## Si(TeO3)2 (No. 14)
DFT-PBE results
volume per atom: 13.9 Å^3/atom